formula & space group & method & remark & result \\
\hline
FeCoCa₂O₆ & P2₁/c, #14 & r2SCAN+U & the magnetic order is undecided & maximum local moment m_max 3.09 Bohr magnetons; magnetisation μ_0M 0.77 T; absolute spin polarisation at the Fermi level 100 %; energy gain of the FM state over the most stable alternative spin configuration 2 meV per magnetic atom \\
CdEuSi & P6̄2m, #189 & r2SCAN meta-GGA & - & shear modulus 37.9 GPa; Young's modulus E 93 GPa \\